Calculated properties

Calculations on the (100) surface of monoclinic InGaO3 in C2/m (19.4 Å film) with SevenNet-0 (machine-learned potential) yield a γ_surf of 0.4 J/m2.
Calculations on the (100) surface of Ga₃PAs₂ in No. 44 (7.9 Å thick layer) with r2SCAN meta-GGA yield a γ_surf of 0.8 J/m2.
Calculations on the (110) surface of VLaN₂F₂ in No. 74 (5.3 Å thick layer) with PW91 yield a γ_surf of 0.6 J/m2.
Calculations on the (010) surface of TiMoSi2 in P21/m (7.9 Å film) with PET-OMat-S (machine-learned potential) yield a γ_surf of 1.9 J/m2.
Calculations on the (100) surface of Pt2Pd3 in C2/m (4.0 Å film) with MACE-MPA-0 (machine-learned potential) yield a γ_surf of 1.6 J/m2.
With PET-OMAD-S (machine-learned potential), we obtain for the (11-20) surface of CuPt-ordered Ga2PAs in R3m (6.0 Å film) a γ_surf of 0.8 J/m2.
With GGA-PBEsol, we obtain for the (010) surface of ordered GaAs₀.₈Sb₀.₂ in No. 8 (4.1 Å thick layer) a γ_surf of 0.5 J/m2.
Calculations on the (010) surface of In₂AlCu₃O₆ in No. 12 (4.7 Å thick layer) with r2SCAN meta-GGA (remark: doubtful: it includes the strain energy of another functional's geometry) yield a γ_surf of 1.2 J/m2.
With GGA-PBE, we obtain for the (100) surface of β-MgAgSb (11.1 Å thick layer) a γ_surf of 0.5 J/m2.
Calculations on the (100) surface of AlGa₂Sb₃ in No. 119 (6.6 Å thick layer) with PBE+D4 (remark: doubtful: it includes the strain energy of another functional's geometry) yield a γ_surf of 0.7 J/m2.
Calculations on the (001) surface of Ni in Fm-3m (5.2 Å film) with GGA-PBE (remark: doubtful: it includes the strain energy of another functional's geometry) yield a γ_surf of 2.2 J/m2. In experiments on Ni (Fm-3m), the mean surface energy is 1.82 J/m².
With SevenNet-l3i5 (machine-learned potential), we obtain for the (100) surface of CoFeTe₂ in No. 44 (7.9 Å thick layer) a γ_surf of 0.5 J/m2.
With WC, we obtain for the (110) surface of NbP in I41md (5.9 Å film) (remark: doubtful: it includes the strain energy of another functional's geometry) a γ_surf of 2.4 J/m2.
With BLYP, we obtain for the (110) surface of InN in F-43m (10.6 Å film) a γ_surf of 1.1 J/m2.
Calculations on the (11-20) surface of Al₄GaP₄As in No. 160 (7.8 Å thick layer) with DFT-LDA (remark: doubtful: it includes the strain energy of another functional's geometry) yield a γ_surf of 1.0 J/m2.
Calculations on the (11-20) surface of CuPt-ordered Ga₀.₅Al₀.₅As (6.0 Å thick layer) with GGA-PBE (remark: doubtful: it includes the strain energy of another functional's geometry) yield a γ_surf of 0.7 J/m2.
Calculations on the (001) surface of Al₄SiO₈ in No. 12 (22.1 Å thick layer) with DFT-LDA (remark: doubtful: it includes the strain energy of another functional's geometry) yield a γ_surf of 2.4 J/m2.
Calculations on the (10-10) surface of Cu₂Ru₄Ta₃Ti₃ in No. 164 (3.8 Å thick layer) with r2SCAN meta-GGA (remark: doubtful: it includes the strain energy of another functional's geometry) yield a γ_surf of 2.5 J/m2.
Calculations on the (100) surface of beta-NaFeO2-type magnesium silicon nitride (10.6 Å thick layer) with PET-MAD-S 1.6 (machine-learned potential) yield a γ_surf of 2.0 J/m2.
Calculations on the (110) surface of Mo in Im-3m (6.7 Å film) with PET-OMAD-S (machine-learned potential) yield a γ_surf of 3.1 J/m2. In the lab, Mo (bcc, Im-3m) shows a mean surface energy of 2.2 J/m².
Calculations on the (110) surface of Ni₃Co₂Fe in No. 99 (3.5 Å thick layer) with EAM (force field) yield a γ_surf of 1.9 J/m2.
Calculations on the (10-10) surface of InGaAlAs3 in P63mc (10.6 Å film) with r2SCAN+SOC (remark: doubtful: it includes the strain energy of another functional's geometry) yield a γ_surf of 0.6 J/m2.
With GGA-PBEsol, we obtain for the (111) surface of wolfram (W) in No. 229 (14.6 Å thick layer) a γ_surf of 3.9 J/m2. When W (Im-3m) is measured, the mean surface energy is 3 J/m².
With r2SCAN meta-GGA, we obtain for the (110) surface of gallium(III) antimonide-I (4.3 Å thick layer) (remark: doubtful: it includes the strain energy of another functional's geometry) a γ_surf of 0.5 J/m2.